## GeSe₂ in the amorphous state, one HCl molecule, bottleneck geometry for a single cell: centre to nearest atom of the empty glass 2.49 Å, shortest guest–glass separation H···Se 2.13 Å
transition-state theory on r2SCAN+rVV10 results
remark: not checked against measurements; a learned potential made the glass; may hold only below about 10^4 Pa; one of the path's saddles is unconfirmed, so the barrier may be too low; uncertain by an order of magnitude or more; a real film may be far more permeable
base-10 logarithm of the gas permeability of that cell in mol/(m·s·Pa) at 25 °C in the dilute limit: -24.6

## (110) CuCl, ligand transfer Cl* + Si(CH3)3(NMe2) → NMe2* + SiCl(CH3)3, which hands NMe2 to a top Cu atom (originally bonded to 3 Cl), 1.60 nm² supercell
r2SCAN+rVV10 results
remark: other bonds change too; the product has a lower form; the whole slab distorted, so it may not be the real surface
d_N-Cu (new bond, product): 1.79 Å

## hexagonal MoTe₂, Sr substitutional on Mo, chemical potentials referenced to the elemental phases
rev-vdW-DF2 with HSE06 band edges results
remark: not checked against measurements
energy of defect formation with the Fermi level at the gap centre: 1.54 eV
favoured charge state with the Fermi energy at the middle of the band gap: -1 e

## Ga₂O₃ (R-3c), decohesion between adjacent (0001) planes, corundum phase
r²SCAN results
remark: this method missed its lab check; leaves out plastic flow and lattice trapping
Griffith critical stress intensity factor K_Ic: 0.85 MPa m^0.5

## Si0.5Ge0.5(100), with OH on each dimer's Si and H on its Ge, on alternate sides of the row, C atom (in C2H6In; bonded to 3 H and In; one of 2 alike) of the adsorbed product of the step O-H* + InMe3 → O-InMe2* + CH4, coverage 0.82 per nm²
PBEsol ΔSCF on r2SCAN+rVV10 geometries results
remark: not checked against measurements; one random arrangement of the alloy; the product may have lower forms
C 1s BE shift relative to C coordinated to 3 H and one In in trimethylindium (TMI) vapor: -0.87 eV

## gaseous GeH(SiH3), name: hydrido(silyl)germanium
binary-encounter-Bethe (BEB) theory on G0W0 levels//ωB97X-D3(BJ) results
remark: this method missed its lab check
maximum total ionisation cross section by electron impact: 9.74 Å²

## amorphous InGaO_x (In/Ga = 1/2), O atom (bonded to 2 In and 2 Ga; to 1 In and 2 Ga without the defect; 3.36 Å from the defect) at interstitial H (charge +1; as a hydroxyl; nearest metals Ga at 2.5 Å, In at 2.6 Å, Ga at 2.7 Å, Ga at 2.8 Å and In at 3.2 Å)
LAK on r2SCAN geometries results
remark: such values missed their lab check; a learned potential made the glass
electric quadrupole coupling constant C_Q of the O-17 nucleus: -3.33 MHz

## bare TiN(100) facet, reaction NH3 → NH2* + H* (dissociative adsorption), 1.16 nm² supercell
transition-state theory on r2SCAN+rVV10 results
remark: this method missed its lab check on barriers; its electronic state is in doubt
decadic logarithm of the rate per available site in 1/s, from the gas phase over the barrier, at 1 Torr and 200 °C: 1.9
decadic logarithm of the rate per available site in 1/s, from the gas phase over the barrier, at 1 Torr and 300 °C: 2.0
decadic logarithm of the rate per available site in 1/s, from the gas phase over the barrier, at 1 Torr and 400 °C: 2.0
log10 of the rate constant in s⁻¹ from the adsorbed state at 100 °C: 0.1
log10 of the rate constant in s⁻¹ from the adsorbed state at 200 °C: 2.5
log10 of the rate constant in s⁻¹ from the adsorbed state at 300 °C: 4.2

## the reaction Si2Cl6* → 2 SiCl3* on Si-terminated IrSi(011) (axes b < a < c) precovered with 7.6 Cl per nm², 1.57 nm² cell
harmonic transition-state theory on RPBE//rev-vdW-DF2 results
remark: the layer rearranges into a higher form than its reference, and a lower one may exist; only an estimate, as no saddle converged; may be too fast, as any rise to the separated fragments isn't counted; the reactant is unbound in this method, so this means little
200 °C forward rate constant, log10(k/s⁻¹): -51.0
300 °C forward rate constant, log10(k/s⁻¹): -40.1
400 °C forward rate constant, log10(k/s⁻¹): -32.4

## cubic BN (F-43m) with C on 1.56% of the B sites (1.3×10²¹ cm⁻³), periodic array of neutral dopants, at the undoped r2SCAN lattice, site symmetry 3m, no spin-orbit coupling
HSE06 on r2SCAN geometries results
remark: not checked against measurements
theoretical minority-spin in-gap impurity band centroid above the valence band edge: 0.14 eV
theoretical offset from the valence band maximum to the lower edge of the minority-spin in-gap dopant band: -0.25 eV
theoretical upper limit of the minority-spin band of impurity gap states above the valence-band maximum (VBM): 0.41 eV
fractional occupancy of the in-gap impurity band in the minority-spin channel: 100 %
C-projected weight of the in-gap impurity band (minority spin): 5 %
total projected weight on C's neighbors of the in-gap impurity states in the minority spin channel: 40 %

## HfSiO₄ (I4₁/amd), vanadium substitutional on Si
r2SCAN with HSE06 band edges results
remark: less sure for a partly filled d or f shell; the host's gap may be too narrow; this method missed its lab check
donor level (0/+1) above E_v: 3.52 eV
donor level (0/+1) below E_c: 3.72 eV
acceptor level (-1/0) above E_v: 4.39 eV
acceptor level (-1/0) below E_c: 2.85 eV
double acceptor level (-2/-1) above E_v: 6.54 eV
double acceptor level (-2/-1) below E_c: 0.70 eV

## solid Ca(dme)(C5H5)2, molecular crystal, space group Fdd2, 2 formula units per primitive cell
rev-vdW-DF2 results
dens.: 1.283 g/cm^3
shortest lattice parameter: 9.079 Å
median of the three unit-cell edge lengths: 13.475 Å
longest unit-cell edge: 22.044 Å